RPBE run on regular Si–O bond near the m-HfO₂(001)/a-SiO₂ interface, 0.6 Å into the amorphous SiO2 from interface 1, total charge 0, reaction: Si-O + HF → Si-F + H-O (remark: one path at one site in one model; the bonds that change differ from those named; an end point may not be fully relaxed; the path dips below its end; not checked against measurements) finished: energy of the final state relative to the neutral site alone and HF in the gas = 0.66 eV